Calculated properties

At the r2SCAN+rVV10 level, the band of the bend of OH bonded to Si (mixed with the Si-O stretch of OH bonded to Si; the lower in wavenumber of 2 such; 3 modes per cell) at the reacting site after the step O-H* + Hf(OiPr)4 → O-Hf(OiPr)3* + iPrOH on hydroxylated α-cristobalite SiO2(101) (single silanols, 4.9 OH/nm²) (1.6 nm² cell) (remark: such values missed their lab check in r2SCAN+rVV10; the product may have lower forms) shows an intensity-weighted harmonic frequency ΣI_iω_i/ΣI_i of 882 cm-1.
According to rev-vdW-DF2, the band of the bend of SiH bonded to three Si (4 modes per cell) beside the reacting site before the step SiH2Cl2(g) → SiHCl2* + H* (at two neighbouring top atoms (bare Si and bare Si)) on Si(111) slab with H atoms on the remaining surface sites (1.2 nm² cell) has an intensity-weighted harmonic frequency ΣI_iω_i/ΣI_i of 603 cm-1.
According to GGA-PBEsol, the band of the O-H stretch of hydrogen-bonded OH bonded to two Hf (the higher in wavenumber of 2 such; one mode per cell) at the reacting site after the step O-H* + MoO2Cl2 → O-MoO2Cl* + HCl on a-HfO2 terminated by OH at an areal density of 6.7 nm⁻² (1.2 nm² cell) (remark: such values missed their lab check in r2SCAN+rVV10; one small patch, and a learned potential made the glass; the product may have lower forms) has a harmonic vibrational frequency of 3380 cm-1.